Calculated properties

r2SCAN gives an In atom (bonded to 5 O; to 6 O without the defect; 2.10 Å from the defect) at an O vacancy (charge +2; the missing O was bonded to 3 In and 1 Zn; nearest metals In at 2.1 Å, Zn at 2.2 Å, In at 2.4 Å, In at 2.9 Å and Ga at 3.0 Å) in InGaZnO4 with an amorphous structure (remark: such values missed their lab check, which had only other elements; a learned potential made the glass) a QCC C_Q for In-115 of 129 MHz and an electric field gradient asymmetry parameter of 0.22.